Computed values

| Compound | Symmetry | System | Functional | Remark | Result |
|---|---|---|---|---|---|
| WSi$_2$ (tungsten disilicide) | I4/mmm | P$_{i}$ migration, phosphorus kicking out lattice Si, highest saddle for diffusion in 3D, P next to 2 Si and 3 W | r²SCAN | rough, from a coarse k-mesh | relaxation volume ΔV$_{rel}$ 25.3 Å3 |
| monoclinic zirconia | P2$_1$/c | pair made of a N dopant on an O site and a Ga dopant on a Zr site (N$_{O}$–Ga$_{Zr}$), most favourable atomic arrangement for each defect charge | r²SCAN | not checked against measurements | relaxation volume of the defect with charge +2, electron chemical potential at the VBM 1.8 Å3; charge-state +2 relaxation volume, Fermi level pinned to the conduction band edge 2.0 Å3; gradient of formation energy against tensile biaxial strain, (001) plane, charge +2, p-type limit (E$_F$ at VBM) -79 meV/%; first derivative of the defect formation energy with respect to tensile strain, [100] uniaxial stress, q = +2, Fermi level pinned at the top of the valence band -39 meV/% |
| β-silicon nitride | - | pair made of a C dopant on a Si site and a C dopant on a Si site (C$_{Si}$–C$_{Si}$), most favourable atomic arrangement for each defect charge | r²SCAN | not checked against measurements | relaxation volume of the defect with charge +1, electron chemical potential at the VBM -15.1 Å3; charge-state +1 relaxation volume, Fermi level pinned to the conduction band edge -12.8 Å3 |
| GaP (gallium phosphide) | - | pair made of a P vacancy and a Cd dopant on a Ga site (V$_{P}$–Cd$_{Ga}$), most favourable atomic arrangement for each defect charge | DD-r²SCAN | not checked against measurements | V$_{rel}$ (q = 0) -9.6 Å3; biaxial strain coefficient of the formation energy, (001) plane, tensile strain positive, charge state q = 0 62 meV/%; strain sensitivity of the defect formation energy under [110] uniaxial tensile stress, signed minimum over orientations (q = 0) 8 meV/%; rate of change of the formation energy with uniaxial-stress tensile strain along [110], q = 0, highest value over orientations 52 meV/% |
| alpha-quartz SiO2 | P3221 | Hf on Si's site next to interstitial K, in its lowest form at each charge | DD-r²SCAN | depends on the cell's size; not checked against measurements | relaxation volume of the defect with charge +1, electron chemical potential at the VBM 51.8 Å3; charge-state +1 relaxation volume, Fermi level pinned to the conduction band edge 72.5 Å3; gradient of formation energy against tensile biaxial strain, (001) plane, charge +1, p-type limit (E$_F$ at VBM) -233 meV/%; minimum ∂E$_{form}$/∂ε over orientations, uniaxial tension along [100] with lateral relaxation, charge state +1, Fermi level at E$_v$ -154 meV/%; max. dE_f/dε over orientations (uniaxial stress ∥ [100], tensile ε > 0, q = +1, E$_F$ = E$_{VBM}$) -17 meV/% |
| zircon-type hafnium silicate | - | pair made of Si on the Hf site and a La dopant on a Hf site (Si$_{Hf}$–La$_{Hf}$), most favourable atomic arrangement for each defect charge | DD-r²SCAN | not checked against measurements | relaxation volume of the defect with charge -2, electron chemical potential at the VBM 20.7 Å3; charge-state -2 relaxation volume, Fermi level pinned to the conduction band edge 13.0 Å3 |
| m-hafnium oxide | - | pair made of the F interstitial and an Y dopant on a Hf site (F$_{i}$–Y$_{Hf}$), most favourable atomic arrangement for each defect charge | DD-r²SCAN | not checked against measurements | relaxation volume of the defect with charge -2, electron chemical potential at the VBM 12.0 Å3; charge-state -2 relaxation volume, Fermi level pinned to the conduction band edge 9.5 Å3; gradient of formation energy against tensile biaxial strain, (001) plane, charge -2, p-type limit (E$_F$ at VBM) -130 meV/%; first derivative of the defect formation energy with respect to tensile strain, [100] uniaxial stress, q = -2, Fermi level pinned at the top of the valence band -99 meV/% |
| GaN (gallium nitride) | - | pair made of a Li dopant on a Ga site and a Ge dopant on a Ga site (Li$_{Ga}$–Ge$_{Ga}$), most favourable atomic arrangement for each defect charge | HSEsol | not checked against measurements | V$_{rel}$ (q = 0) 0.8 Å3; biaxial strain coefficient of the formation energy, (001) plane, tensile strain positive, charge state q = 0 -49 meV/%; strain sensitivity of the defect formation energy under [100] uniaxial tensile stress, signed minimum over orientations (q = 0) -19 meV/%; rate of change of the formation energy with uniaxial-stress tensile strain along [100], q = 0, highest value over orientations -15 meV/% |
| alpha-calcium fluoride | - | pair made of a La dopant on a Ca site and a La dopant on a Ca site (La$_{Ca}$–La$_{Ca}$), most favourable atomic arrangement for each defect charge | DD-r²SCAN | the pair may not be bound; not checked against measurements | relaxation volume of the defect with charge +2, electron chemical potential at the VBM 24.0 Å3; charge-state +2 relaxation volume, Fermi level pinned to the conduction band edge 46.7 Å3; lowest (most negative or least positive) strain derivative of the formation energy among defect orientations, (001) biaxial tension, charge state +2, Fermi level at the valence band maximum -207 meV/%; upper bound over defect orientations of the formation energy change per unit tensile biaxial strain in the (001) plane, charge +2, Fermi level at VBM -201 meV/%; minimum ∂E$_{form}$/∂ε over orientations, uniaxial tension along [110] with lateral relaxation, charge state +2, Fermi level at E$_v$ -60 meV/%; max. dE_f/dε over orientations (uniaxial stress ∥ [110], tensile ε > 0, q = +2, E$_F$ = E$_{VBM}$) -56 meV/% |
| 4H-SiC | P63mc | Si on C's site next to Ti on Si's site, in its lowest form at each charge | DD-r²SCAN | not checked against measurements | V$_{rel}$ (q = 0) 18.8 Å3; biaxial strain coefficient of the formation energy, (001) plane, tensile strain positive, charge state q = 0 -652 meV/%; strain coefficient of the formation energy for uniaxial stress along [100], tension positive, charge state q = 0 -260 meV/% |
| α-alumina | - | pair made of a Zn dopant on an Al site and a Zn dopant on an Al site (Zn$_{Al}$–Zn$_{Al}$), most favourable atomic arrangement for each defect charge | r²SCAN | not checked against measurements | V$_{rel}$ (q = 0) 8.6 Å3 |
| InP (indium phosphide) | - | pair made of a Si dopant on an In site and a Mg dopant on an In site (Si$_{In}$–Mg$_{In}$), most favourable atomic arrangement for each defect charge | DD-r²SCAN | - | V$_{rel}$ (q = 0) -19.4 Å3; (dE_f/dε_∥)_min over orientations, (001) biaxial strain, tension positive, q = 0 69 meV/%; maximum dE_f/dε over defect orientations for biaxial tensile strain in the (001) plane, charge state 0 83 meV/%; strain sensitivity of the defect formation energy under [110] uniaxial tensile stress, signed minimum over orientations (q = 0) 31 meV/%; rate of change of the formation energy with uniaxial-stress tensile strain along [110], q = 0, highest value over orientations 41 meV/% |
| CuAu-type InGaAs$_2$ | - | pair made of a Zn dopant on a Ga site and a Si dopant on an In site (Zn$_{Ga}$–Si$_{In}$), chemically ordered alloy, most stable configuration at every charge state | DD-r²SCAN | not checked against measurements | V$_{rel}$ (q = 0) -15.7 Å3; biaxial strain coefficient of the formation energy, (001) plane, tensile strain positive, charge state q = 0 44 meV/%; ∂E$_f$/∂ε under uniaxial stress along [100] (tetragonal cell, tensile ε positive), q = 0 22 meV/% |
| α-quartz germanium dioxide | P3$_1$21 | pair made of a F dopant on an O site and a F dopant on an O site (F$_{O}$–F$_{O}$), most favourable atomic arrangement for each defect charge | HSE06 | the pair may not be bound; energies and stresses disagree on it; not checked against measurements | relaxation volume of the defect with charge -2, electron chemical potential at the VBM 0.9 Å3; charge-state -2 relaxation volume, Fermi level pinned to the conduction band edge -17.0 Å3 |
| W$_2$C (ditungsten carbide) | P$\bar{3}$1m | one Cl atom captured by the C monovacancy, minimum-energy C position, Cl coordination: 6 W + 7 C | r²SCAN | rough, from a coarse k-mesh | relaxation volume ΔV$_{rel}$ 11.2 Å3 |
| ZnO (zinc oxide) | - | Os dopant on a Zn site (Os$_{Zn}$), most favourable atomic arrangement for each defect charge | DD-r²SCAN | not checked against measurements | relaxation volume of the defect with charge +3, electron chemical potential at the VBM 16.9 Å3; charge-state +3 relaxation volume, Fermi level pinned to the conduction band edge 24.3 Å3; gradient of formation energy against tensile biaxial strain, (001) plane, charge +3, p-type limit (E$_F$ at VBM) -266 meV/%; minimum ∂E$_{form}$/∂ε over orientations, uniaxial tension along [100] with lateral relaxation, charge state +3, Fermi level at E$_v$ -74 meV/%; max. dE_f/dε over orientations (uniaxial stress ∥ [100], tensile ε > 0, q = +3, E$_F$ = E$_{VBM}$) -70 meV/% |
| zircon-type ZrSiO$_4$ | - | Mo interstitial (Mo$_{i}$), in the lowest-energy configuration along its migration path | r²SCAN | not checked against measurements | relaxation volume of the defect with charge +2, electron chemical potential at the VBM 13.1 Å3; charge-state +2 relaxation volume, Fermi level pinned to the conduction band edge 21.9 Å3 |
| NiSi2 | Fm-3m | interstitial C, most stable site, C next to 3 Si and 1 Ni | r²SCAN | rough, from a coarse k-mesh | relaxation volume ΔV$_{rel}$ 11.0 Å3 |
| Si (silicon) | - | pair made of substitutional Te and substitutional As (Te$_{Si}$–As$_{Si}$), most favourable atomic arrangement for each defect charge | HSE06 | the pair may not be bound | relaxation volume of the defect with charge +2, electron chemical potential at the VBM 17.3 Å3; charge-state +2 relaxation volume, Fermi level pinned to the conduction band edge 11.6 Å3; gradient of formation energy against tensile biaxial strain, (001) plane, charge +2, p-type limit (E$_F$ at VBM) -133 meV/%; minimum ∂E$_{form}$/∂ε over orientations, uniaxial tension along [110] with lateral relaxation, charge state +2, Fermi level at E$_v$ -91 meV/%; max. dE_f/dε over orientations (uniaxial stress ∥ [110], tensile ε > 0, q = +2, E$_F$ = E$_{VBM}$) -34 meV/% |
| zinc-blende boron nitride | - | Fe interstitial (Fe$_{i}$), in the lowest-energy configuration along its migration path | GGA-PBEsol | a rival form or path lies close; not checked against measurements | V$_{rel}$ (q = 0) 16.0 Å3 |
| diamond-cubic Ge | Fd-3m | N on Ge's site next to Sn on Ge's site, in its lowest form at each charge | DD-r²SCAN | - | relaxation volume of the defect with charge -1, electron chemical potential at the VBM -9.1 Å3; charge-state -1 relaxation volume, Fermi level pinned to the conduction band edge -16.8 Å3; lowest (most negative or least positive) strain derivative of the formation energy among defect orientations, (001) biaxial tension, charge state -1, Fermi level at the valence band maximum 22 meV/%; upper bound over defect orientations of the formation energy change per unit tensile biaxial strain in the (001) plane, charge -1, Fermi level at VBM 119 meV/%; minimum ∂E$_{form}$/∂ε over orientations, uniaxial tension along [110] with lateral relaxation, charge state -1, Fermi level at E$_v$ -54 meV/%; max. dE_f/dε over orientations (uniaxial stress ∥ [110], tensile ε > 0, q = -1, E$_F$ = E$_{VBM}$) 94 meV/% |
| hexagonal lanthanum oxide | P$\bar{3}$m1 | pair made of an O vacancy and a Sr dopant on a La site (V$_{O}$–Sr$_{La}$), most favourable atomic arrangement for each defect charge | r²SCAN | not checked against measurements | relaxation volume of the defect with charge -1, electron chemical potential at the VBM 8.6 Å3; charge-state -1 relaxation volume, Fermi level pinned to the conduction band edge 8.3 Å3; gradient of formation energy against tensile biaxial strain, (001) plane, charge -1, p-type limit (E$_F$ at VBM) -117 meV/%; minimum ∂E$_{form}$/∂ε over orientations, uniaxial tension along [100] with lateral relaxation, charge state -1, Fermi level at E$_v$ -31 meV/%; max. dE_f/dε over orientations (uniaxial stress ∥ [100], tensile ε > 0, q = -1, E$_F$ = E$_{VBM}$) -18 meV/% |
| C | Fd-3m | B on C's site at the intrinsic stacking fault on (111), charge 0, with its carrier, as in a heavily doped crystal | r²SCAN (VASP) | - | relaxation volume Ω$_{rel}$ in the bulk-like region distant from the fault 1.7 Å3 |
| wurtzite BeO | P63mc | interstitial Na, in the lowest form on its migration path | GGA-PBEsol | not checked against measurements | relaxation volume of the defect with charge +1, electron chemical potential at the VBM 14.4 Å3; charge-state +1 relaxation volume, Fermi level pinned to the conduction band edge 22.1 Å3 |